Calculated properties

We ran r2SCAN+D3(BJ) on MoWS4 (P-6m2) (-3% uniaxial strain along [11-20]) and found that its E(ε) − E(0) is 12.86 meV per atom and its applied uniaxial stress (σ > 0 for tension) is -7.785 GPa.
We ran B3LYP+SOC on iridium dinitride (P21/c) (+0.75% uniaxial strain along [100]) and found that its E(ε) − E(0) is 1.145 meV per atom and its applied uniaxial stress (σ > 0 for tension) is 5.231 GPa.
We ran r2SCAN+rVV10 on SO3 (P21/c) (+1% biaxial strain in the (010) plane) and found that its E(ε) − E(0) is 0.231 meV per atom and its mean biaxial stress (tension positive) is 0.256 GPa.
We ran PET-OMAD-S (machine-learned potential) on WVNbTi (F-43m) (-1.5% biaxial strain in the (001) plane) and found that its E(ε) − E(0) is 3.888 meV per atom and its mean biaxial stress (tension positive) is -2.772 GPa.